* FeSi-type PtAl: r2SCAN atomic volume 14.5 Å³ per atom
* CaYAu2Sn2 (space group P-3m1): SOGGA atomic volume 23.0 Å³ per atom
* Pb2W2S3Se5 (space group P3m1): r2SCAN+rVV10 atomic volume 23.0 Å³ per atom
* Zr3Se (space group Cmcm): HSE06 atomic volume 20.6 Å³ per atom
* Ta2AlWN2 (space group P21/m): r2SCAN atomic volume 12.3 Å³ per atom
* In5Ga3As5Sb3 (space group R3m): vdW-DF3-opt2 atomic volume 29.2 Å³ per atom
* Ge2H6O2S (space group Cmcm), uniaxial [010] strain of -2.25%: HSE06+D3 atomic volume 14.3 Å³ per atom
* Pb2NiAsO6 (space group I4/mmm): PBE+U atomic volume 12.1 Å³ per atom